{"compound": "dissociation of adsorbed SiBr2N(CH3)2 into adsorbed N(CH3)2 and SiBr2 on the Si-terminated (112) surface of tetragonal MoSi2", "method": "r2SCAN+rVV10//rev-vdW-DF2", "remark": "not checked against measurements", "ΔE_rxn (species adsorbed separately) [eV]": 0.18}
{"compound": "Sr-doped polar orthorhombic ZrO2 (Pca2₁) with Sr on 3.12% of cation sites and charge-compensating vacancies on 1.56% of O sites", "system": "epitaxially strained to the (111) plane of the polar phase at +2% biaxial strain, in its own lowest-energy orientation, single Zr31SrO63 SQS", "method": "DFT-r2SCAN", "remark": "not checked against measurements", "shortest edge length of the pseudo-cubic unit cell [Å]": 5.118, "intermediate pseudocubic lattice parameter [Å]": 5.152, "longest pseudocubic lattice parameter [Å]": 5.343}